DFT results

1. Pt2ZnGe2, (11-20) film, about 9 Å thick (on the ordered crystal's own axes), with Ag for the outermost Pt: HISS calculated energy gap 0.00 eV
2. LaY₃In₂ (110) surface (Pmc2₁, No. 26), 9.3 Å film: HSE06 calculated energy gap 0.00 eV
3. VPtSe3Te (Pm): r2SCAN calculated energy gap 0.00 eV
4. Sn3Ge2S2Se8 (Cm), sheet, 2 layers: sX-LDA calculated energy gap 0.68 eV
5. Pd₇Cu₄In (001) surface (P1̄, No. 2), 6.6 Å film: r2SCAN calculated energy gap 0.00 eV
6. WMo₃Se₈ (Cm, No. 8): LDA calculated energy gap 0.83 eV
7. Ag₃Cu, thin (110)-oriented layer, about 8 Å thick ({100} on the underlying cubic axes), with Cd for the outermost Ag: HSE12s calculated energy gap 0.00 eV
8. VMo₂RuCN (Imm2, No. 44): PBEsol calculated energy gap 0.00 eV
9. HfPd₄Zn₅ (101) surface (P4/mmm, No. 123), 12.1 Å film: LDA calculated energy gap 0.00 eV
10. ScNbCo₂ (110) surface (P4/mmm, No. 123), 8.6 Å film: LDA calculated energy gap 0.00 eV
11. AuCuSi (110) surface (F4̄3m, No. 216), 4.0 Å film: HSE06 calculated energy gap 0.00 eV
12. MgCd2SSe2 (Immm), (001) surface, 11.7 Å film: HSE06 calculated energy gap 1.09 eV
13. NiAgAl₂ (110) surface (P4/mmm, No. 123), 6.1 Å film: HSE06 calculated energy gap 0.00 eV
14. K₂AuAgO₄ (010) surface (Amm2, No. 38), 6.4 Å film: HSEsol calculated energy gap 1.53 eV
15. CaCu₂Al (101̄0) surface (P6₃/mmc, No. 194), 7.3 Å film: N12 calculated energy gap 0.00 eV
16. Ta5Nb2, (101) film, about 10 Å thick ({710} on the underlying cubic axes), with W for the outermost Ta: HSE06 calculated energy gap 0.00 eV
17. PbBrI (001) surface (Pnma, No. 62), 10.6 Å film: r2SCAN+rVV10 calculated energy gap 2.64 eV
18. MgZr₂Au₃ (P4/mmm, No. 123): LDA calculated energy gap 0.00 eV
19. MgPt₂Ni (100) surface (I4/mmm, No. 139), 7.8 Å film: PBEsol calculated energy gap 0.00 eV
20. Ru2Co2NiSi10 (C2/m), (100) surface, 9.1 Å film: r2SCAN calculated energy gap 0.00 eV
21. ScCoGe (101̄0) surface (P6̄2m, No. 189), 22.0 Å film: HSE06 calculated energy gap 0.00 eV
22. Hf₂Zr₃N₄ (P3̄m1, No. 164): HSE06 calculated energy gap 0.00 eV
23. Au₅Ag₄Zn₄ (110) surface (I4/m, No. 87), 14.2 Å film: HSE06 calculated energy gap 0.00 eV
24. Sc₆SiTe₅ (C2/m, No. 12): optPBE-vdW calculated energy gap 0.00 eV